Computed values

amorphous InGaZnO$_4$ quenched at 3 K/ps, In atom (bonded to 5 O; to 6 O without the defect; 2.48 Å from the defect) at an O vacancy holding two H (charge 0; as two H on metals; the missing O was bonded to 2 In and 1 Ga; nearest metals Ga at 1.9 Å, In at 2.0 Å, In at 2.5 Å, Zn at 3.1 Å and Ga at 3.4 Å) | DFT-r2SCAN (remark: not checked against measurements; a learned potential made the glass; with the core hole its sign may differ) | initial-state In 1s core-level shift (CLS) from the mean In binding energy in the defect-free film: 0.26 eV | initial-state In 1s core-level binding energy shift relative to the same atom in the defect-free structure: 0.27 eV